DFT results

GGA-PBE predicts that HfZr$_2$TiO$_8$ (Cm) (at 8 GPa) has an atomic volume of 13.2 A^3/atom.